Calculated properties

Compound	System	Theory	Remark	Result
otherwise H-terminated 3C-SiC(001)-(2×1) surface	reaction BH3(g) → BH2* + H* (dissociative adsorption) at the two atoms of one dimer (bare Si and bare Si), 1.52 nm² surface cell	r2SCAN+rVV10	this method missed its lab check on barriers	activation barrier relative to the adsorbed state 0.19 eV; TS energy vs. separated reactants -1.63 eV; backward reaction barrier 1.95 eV
cubic GaAs	defect pair of Ga on the As site and a Li interstitial defect, charge state 0, Cs symmetry, close to C3v	HSE06 at r2SCAN's lattice	-	length of the shortest Li–Ga bond at the defect center in a supercell of 64 lattice sites with single-k-point sampling 2.491 Å
amorphous-phase In2O3	O atom (bonded to 4 In; 3.06 Å from the defect) at an O vacancy holding two H (charge +2; as one H on metal and a hydroxyl; the missing O was bonded to 3 In; nearest metals In at 2.2 Å, In at 2.3 Å, In at 2.4 Å, In at 3.2 Å and In at 3.2 Å)	LAK on r2SCAN geometries	such values missed their lab check; a learned potential made the glass	¹⁷O quadrupolar coupling constant C_Q -0.77 MHz
reaction MoCl5(g) + 13/6 SiH3CH3(g) → MoSi2(s) + 1/6 SiCl3CH3(g) + 2 CH4(g) + 9/2 HCl(g)	-	RPBE//rev-vdW-DF2	this method missed its lab check, putting depositions too far uphill	ΔE_elec of reaction -1.94 eV; reaction free energy at 200 °C with each gas at 1 bar -3.71 eV; reaction free energy at 300 °C with each gas at 1 bar -4.08 eV; reaction free energy at 400 °C with each gas at 1 bar -4.45 eV
uncovered (111) face of copper	Mo atom (in Cl2MoO; bonded to O and 2 Cl, and to 4 Cu of the surface) of the adsorbed product of the step MoO2Cl2 → MoOCl2* + O*, θ = 1.14 nm⁻²	RPBE ΔSCF on r2SCAN+rVV10 geometries	its lab check passed, but had no case like this; not fully relaxed in its magnetic state; its calibration, in a metal, may not carry over; the product may have lower forms; less sure for a transition metal in a compound	Mo 3d5/2 BE (vs. EF, one-point calibration to experiment) 228.83 eV
amorphous gallium zinc oxide with an atomic Ga:Zn ratio of 1:1	O atom (neighbours Ga at 1.77 Å (which has 4 O), Zn at 1.93 Å (4 O), Zn at 2.06 Å (4 O)), non-defective cell, melt-quench realization 2, spectrum broadened by 1 eV, photon energies calibrated using the experimental ZnO peak	LAK with a full core hole on r2SCAN geometries	such values missed their lab check; a learned potential made the glass	onset energy of the oxygen K-edge NEXAFS spectrum at the 0.25 Mb level 531.75 eV; centroid energy of the O K-edge absorption spectrum between 528 and 548 eV 538.71 eV; position of the 1st of 4 absorption peaks at the O K edge 533.9 eV; O K-edge NEXAFS peak energy (2nd peak out of 4) 535.7 eV; O K-edge XANES peak position (peak 3 of 4) 539.1 eV; O K-edge NEXAFS peak position (4th of 4) 544.6 eV
amorphous indium zinc oxide with an atomic In:Zn ratio of 1:1	O atom (bonded to 2 In and 2 Zn at 1.97 to 2.32 Å), defect-free quenched configuration #5	DFT-r2SCAN	such values missed their lab check; a learned potential made the glass	¹⁷O quadrupolar coupling constant C_Q 2.81 MHz; electric field gradient asymmetry parameter 0.67
aqueous conversion of [Ce(C6H12NO4)(H2O)4]²⁺ (distorted dodecahedral, doublet, ligand bound by 2 alcohol OH, 1 amine N and 1 carboxyl O, protonated at coordinated alcohol O ×2) to [Ce(C6H12NO4)(H2O)5]²⁺ (capped square antiprismatic, doublet, ligand bound by 2 alcohol OH, 1 amine N and 1 carboxyl O, protonated at coordinated alcohol O ×2)	balanced by liquid water; ligand, in any protonation state: bicinate	PBE0-D3(BJ)/SMD//B3LYP-D4 with no outer waters	not checked against measurements	standard Gibbs free energy change at 25 °C 4.8 kJ/mol
monoclinic ZrO2	defect pair of substitutional Sc on the Zr site and a H interstitial defect, charge 0, atom: O with 3 Zr at 2.15 to 2.24 Å and 1 Sc at 2.16 Å, 2.2 Å from the defect	HSE06 ΔSCF on r2SCAN geometries	such values missed their lab check	O 1s binding energy shift with respect to the corresponding site in the pristine bulk -0.23 eV; ΔEB(O 1s) relative to the perfect-crystal O site average 0.02 eV
amorphous In-Ga-Zn oxide (In:Ga:Zn = 1:2:1)	Ga atom (bonded to 4 O; 3.21 Å from the defect) at interstitial H (charge -1; as H on metal; nearest metals Zn at 1.6 Å, Ga at 1.9 Å, Ga at 3.0 Å, Ga at 3.1 Å and Ga at 3.2 Å)	HSE06 on r2SCAN geometries	such values missed their lab check; a learned potential made the glass; usually not the lowest form at this charge	⁷¹Ga QCC (C_Q) -10.4 MHz
bare GaN(10-10) surface	ordered monolayer of the thiol C4H10S (R-SH → RS* + H*, R = butyl, H* on a surface anion)	optB88-vdW on rev-vdW-DF2 geometries	not checked against measurements; a small difference, which magnifies errors	reaction energy per additional molecule as coverage goes from 2.43 to 3.04 nm⁻² (negative if favourable) -3.2 eV; reaction energy per additional molecule as coverage goes from 3.04 to 4.06 nm⁻² (negative if favourable) -3.0 eV
dissociation of adsorbed cyclo[CCH(O)CH2CH2CHCHCH2CH2] into cyclo[CCH(O)CH2CH2CCHCH2CH2]* and H* on Ir(100)	-	rev-vdW-DF2	-	stretched C-H bond length in the TS geometry (bond breaking) 1.50 Å; magnitude of the imaginary frequency at the transition state in the rigid-slab approximation 698 cm^-1; q_Bader(ads) at the TS -0.74 e; ZPE correction to the forward barrier -0.09 eV